Computed values

formula & space group & theory & remark & DOS near E$_{F}$ (about ±0.2 eV) [states/eV per atom] \\
\hline
ScAuGe & P63mc & SCAN & doubtful: the average over energy may be far from the value at the Fermi level itself, and can even change the other way & 0.332 \\